Computed values

clean (111) facet of Cu, reaction HfCp(NMe2)3 → C11H22HfN3* + H* (by C-H scission; HfCp(NMe2)3 = (cyclopentadienyl)tris(dimethylamido)hafnium) at a full inhibitor layer of butyl(dimethylamino)dimethylsilane (bound by SiMe2(nBu)(NMe2) → SiC8H20N* + ½ H2; 1.3 per nm²), 1.48 nm² periodic slab model
functional: r²SCAN+rVV10
remark: not checked against measurements
E$_{TS}$ − E(separated reactants): 0.32 eV
transition-state energy relative to the adsorbed state: 1.26 eV
increase in TS energy caused by the inhibitor, relative to the uninhibited surface, each at its best site: 0.97 eV

amorphous SiO$_2$ surface bearing 4.1 OH groups per nm², reaction O-[C3H9Si]* + AlEt3 → O-AlEt2* + [C3H9Si]Et (AlEt3 = triethylaluminium) at a full inhibitor layer of (dimethylamino)trimethylsilane (bound by SiMe3(NMe2) + H* → SiC3H9* + C2H7N; 2.8 per nm²), 1.45 nm² periodic slab model
functional: optB88-vdW//r²SCAN+rVV10
remark: not checked against measurements; one patch of a glass that a learned potential made; the slab has a lower form
E$_{TS}$ − E(separated reactants): 1.05 eV
transition-state energy relative to the adsorbed state: 1.92 eV
reaction energy with the products still adsorbed, referenced to the separated reactants: -2.02 eV
E(separated products) − E(separated reactants): -1.29 eV

Si$_{28}$B$_{24}$N$_{54}$C$_8$H$_{10}$ model of amorphous SiBCN with 8 at.% hydrogen, reaction Si-C + H2O → Si-OH + H-C of one molecule with one Si-C bond, for one representative 1.9 Å Si–C bond, attacked Si coordinated by 2 N and 2 C, leaving C by 2 B and 2 Si, at 95°, 115° and 130° to the breaking bond
functional: r²SCAN+rVV10
remark: barely checked against measurements; the glass is a bond-switching model; other bonds change too; this glass's gap and easiest reactions may be those of defects; probably about 0.2 eV too low, to judge by coupled cluster on molecules; the attacked bond doesn't fully break
barrier height ΔE‡ relative to the infinitely separated molecule and glass: 2.23 eV
ΔE‡ relative to the molecule's lowest minimum beside the bond: 2.52 eV

hydroxylated ZrO$_2$($\bar{1}$11) in the monoclinic phase, with 4.5 bridging OH/nm², reaction O-H* + MoCl5 → O-MoCl4* + HCl at a full inhibitor layer of butanethiol (bound by BuSH + OH* → C4H9S* + H2O; 3.0 per nm²), less one molecule per cell,, 1.33 nm² periodic slab model
functional: r²SCAN+rVV10
remark: not checked against measurements; from a constrained structure, not a true saddle; the true top may be higher
E$_{TS}$ − E(separated reactants): -0.70 eV
transition-state energy relative to the adsorbed state: 1.59 eV
increase in TS energy caused by the inhibitor, relative to the uninhibited surface, each at its best site: 1.39 eV

Si$_{40}$O$_{40}$N$_{18}$C$_{10}$H$_{14}$ model of amorphous SiOCN with 11 at.% hydrogen, reaction Si-C + H2O → Si-OH + H-C of one molecule with one Si-C bond, lowest value found among bonds of this type
functional: rev-vdW-DF2 on r²SCAN+rVV10 geometries
remark: barely checked against measurements; the glass is a bond-switching model; probably about 0.2 eV too low, to judge by coupled cluster on molecules
barrier height ΔE‡ relative to the infinitely separated molecule and glass: 0.70 eV

clean (110) facet of Mo, reaction Ru(EtCp)(NC4H4) → Ru(EtCp)* + NC4H4* (Ru(EtCp)(NC4H4) = (ethylcyclopentadienyl)(pyrrolyl)ruthenium), 1.12 nm² periodic slab model
functional: rev-vdW-DF2//r²SCAN+rVV10
remark: r2SCAN+rVV10 missed its lab check on barriers; a higher saddle may lie on the way
E$_{TS}$ − E(separated reactants): -3.91 eV

Si$_{36}$F$_8$O$_{68}$ model of FSG (SiOF) containing 7 atom % F, reaction Si-O + HF → Si-F + H-O of one molecule with one Si-O bond, lowest value found among bonds of this type
functional: r²SCAN+rVV10
remark: barely checked against measurements; the glass is a bond-switching model; probably about 0.2 eV too low, to judge by coupled cluster on molecules; the attacked bond doesn't fully break
barrier height ΔE‡ relative to the infinitely separated molecule and glass: 0.57 eV

amorphous Al2O3 with 7.2 OH per nm², reaction O-[C4H12NSi]* + MoO2Cl2 → O-MoOCl2(O[C4H12NSi])* at a full inhibitor layer of bis(dimethylamino)dimethylsilane (bound by SiMe2(NMe2)2 + H* → SiC4H12N* + C2H7N; 1.8 per nm²), less one molecule per cell,, 1.11 nm² cell
functional: HSE06-D3(BJ)//r²SCAN+rVV10
remark: not checked against measurements; an unconfirmed saddle; one patch of a glass that a learned potential made; other bonds change too; the slab has a lower form
E$_{TS}$ − E(separated reactants): -0.26 eV
transition-state energy relative to the adsorbed state: 1.29 eV

amorphous HfO$_2$ surface bearing 6.7 OH groups per nm², reaction O-H* + SiMe2(nBu)(NMe2) → O-SiMe2(nBu)* + HNMe2 (SiMe2(nBu)(NMe2) = butyl(dimethylamino)dimethylsilane), 1.19 nm² periodic slab model
functional: r²SCAN+rVV10
remark: this method missed its lab check on barriers; one patch of a glass that a learned potential made
E$_{TS}$ − E(separated reactants): -0.33 eV

bare TiN(100), reaction MoO2Cl2 → MoO2Cl* + Cl* at a full inhibitor layer of butylamine (bound by BuNH2 → C4H10N* + ½ H2; 5.6 per nm²), 1.78 nm² cell
functional: rev-vdW-DF2//r²SCAN+rVV10
remark: not checked against measurements; from a constrained structure, not a true saddle; the inhibitors move aside, over an unknown barrier; the top may be a constrained point on the way into the layer
E$_{TS}$ − E(separated reactants): 0.15 eV
increase in TS energy caused by the inhibitor, relative to the uninhibited surface, each at its best site: 3.40 eV

clean (0001) facet of Ru, reaction Hf(OiPr)4 → C12H27HfO4* + H* (by C-H scission; Hf(OiPr)4 = tetraisopropoxohafnium) at a full inhibitor layer of butanethiol (bound by BuSH → C4H9S* + ½ H2; 5.7 per nm²), 1.57 nm² periodic slab model
functional: r²SCAN+rVV10
remark: not checked against measurements; from a constrained structure, not a true saddle; the inhibitors move aside, over an unknown barrier
E$_{TS}$ − E(separated reactants): 2.81 eV
transition-state energy relative to the adsorbed state: 3.66 eV
increase in TS energy caused by the inhibitor, relative to the uninhibited surface, each at its best site: 5.61 eV

amorphous organosilicate dielectric (SiCOH) averaging 0.33 methyl groups per silicon atom (simulated as Si$_{30}$C$_{10}$O$_{55}$H$_{30}$), reaction Si-O + NH3 → Si-NH2 + H-O of one molecule with one Si-O bond, typical-bond average, N = 3
functional: PBE0-D3(BJ) on r²SCAN+rVV10 geometries
remark: barely checked against measurements; the glass is a bond-switching model; probably about 0.2 eV too low, to judge by coupled cluster on molecules
barrier height ΔE‡ relative to the infinitely separated molecule and glass: 1.69 eV
ΔE‡ relative to the molecule's lowest minimum beside the bond: 1.48 eV

NH$_2$/NH-terminated amorphous Si$_3$N$_4$ (4.3 NH$_2$/nm², 4.3 NH/nm²), reaction N-[C4H8O]* + Hf(NMe2)4 → N-Hf(NMe2)3* + [C4H8O]NMe2* (Hf(NMe2)4 = tetrakis(dimethylamido)hafnium) at a full inhibitor layer of butanal (bound by butanal → C4H8O*; 0.9 per nm²), 1.16 nm² periodic slab model
functional: HSE06-D3(BJ)//r²SCAN+rVV10
remark: not checked against measurements; its edge-sharing tetrahedra may be unusually reactive; one patch of a glass that a learned potential made; the slab has a lower form
E$_{TS}$ − E(separated reactants): 1.40 eV
transition-state energy relative to the adsorbed state: 2.61 eV
reaction energy with the products still adsorbed, referenced to the separated reactants: -0.33 eV

bare W(110), reaction MoF6 → MoF5* + F* at a full inhibitor layer of aniline (bound by aniline → C6H6N* + ½ H2; 2.0 per nm²), less one molecule per cell,, 1.48 nm² cell
functional: r²SCAN+rVV10
remark: not checked against measurements; from a constrained structure, not a true saddle; other bonds change too
E$_{TS}$ − E(separated reactants): -4.63 eV
increase in TS energy caused by the inhibitor, relative to the uninhibited surface, each at its best site: -1.39 eV

Si$_{27}$C$_{18}$O$_{45}$H$_{54}$ supercell representing low-k OSG (SiCOH) with 2 terminal methyls per 3 Si, reaction Si-CH3 + H2 → Si-H + CH4 of one molecule with one Si-CH3 bond, for one representative 1.83 Å Si–C bond, attacked Si coordinated by 3 O and 1 C, leaving C by 3 H and 1 Si, at 109°, 111° and 112° to the breaking bond
functional: PBE0-D3(BJ) on r²SCAN+rVV10 geometries
remark: barely checked against measurements; the glass is a bond-switching model; other bonds change too; probably about 0.2 eV too low, to judge by coupled cluster on molecules
barrier height ΔE‡ relative to the infinitely separated molecule and glass: 2.99 eV
ΔE‡ relative to the molecule's lowest minimum beside the bond: 3.07 eV

borophosphosilicate glass (Si$_{28}$B$_6$P$_4$O$_{75}$, B:P:Si = 3:2:14), reaction Si-O + HF → Si-F + H-O of one molecule with one Si-O bond, breaking one 1.6 Å bond, chosen for its low saddle-point energy, between an attacked Si with 4 O ligands and a leaving O linking 2 Si at an angle of 138°
functional: r²SCAN+rVV10
remark: barely checked against measurements; the glass is a bond-switching model; probably about 0.2 eV too low, to judge by coupled cluster on molecules; the highest of 2 saddles
barrier height ΔE‡ relative to the infinitely separated molecule and glass: 0.47 eV
ΔE‡ relative to the molecule's lowest minimum beside the bond: 0.89 eV